Computed values

Within rVV10, Al1 Ga1 In2 S1 Se1 Te2 (space group Cm, No. 8) is found to have a hole eff. mass (directional harmonic avg.) of 0.211 m_0, a Hill-averaged shear modulus G_H of 10.43 GPa, a Hill-averaged Young's modulus of 27.47 GPa, a highest Γ-point phonon frequency of the simulation cell of 344.2 cm⁻¹, an energy relative to the composition-weighted average of In3GaTe2SeS and Al3GaTe2SeS in their Cm forms of 3.802 meV/atom and a Poisson's ratio from the Hill-averaged bulk and shear moduli of 0.316.
Within TASK, sodium hydroselenide (space group P21/m, No. 11) (remark: doubtful) is found to have a hole eff. mass (directional harmonic avg.) of 0.953 m_0.
Within r2SCAN+D3(BJ), TiS2Br2 (space group C2/m) is found to have a hole eff. mass (directional harmonic avg.) of 2.689 m_0 and a highest Γ-point phonon frequency of the simulation cell of 592.6 cm⁻¹.
scandium aluminum tantalum oxide (ScAlTa2O8) (space group Cmmm, No. 65) was studied in DFT (PBEsol), where its hole eff. mass (directional harmonic avg.) equals 1.957 m_0, its Hill-averaged shear modulus G_H equals 107.3 GPa, its Hill-averaged Young's modulus equals 275.4 GPa, its Poisson's ratio from the Hill-averaged bulk and shear moduli equals 0.282 and its isotropic aggregate V_P equals 7.089 km/s.
Within r2SCAN+D3(BJ), In3GaTe10 (space group Cm) is found to have a hole eff. mass (directional harmonic avg.) of 0.426 m_0, a highest Γ-point phonon frequency of the simulation cell of 235.1 cm⁻¹ and an energy relative to the composition-weighted average of In2Te5 and Ga2Te5 in their Cc forms of 3.230 meV/atom.
Within mTASK, Ag1 Ga4 In1 S3 Se4 Te1 (space group Cm, No. 8) is found to have a hole eff. mass (directional harmonic avg.) of 0.956 m_0.
Within TASK, potassium rhodium sulfide (KRhS2) (space group P-3m1, No. 164) is found to have a hole eff. mass (directional harmonic avg.) of 1.350 m_0.
Within DFT (PBEsol), Pb3 S1 Te3 Zn1 (space group R3m, No. 160) is found to have a hole eff. mass (directional harmonic avg.) of 0.411 m_0, a stiffness matrix element C11 of 39.11 GPa, a stiffness matrix element C12 of 20.59 GPa, a stiffness matrix element C13 of 21.41 GPa and a stiffness matrix element C33 of 65.31 GPa.